Computed values

According to HSE06, monoclinic SrBiO3 has a calculated band gap of 1.4 eV.
According to r2SCAN+rVV10, NaMg2Bi2 (C2/m) has a formation energy of -0.4 eV/atom.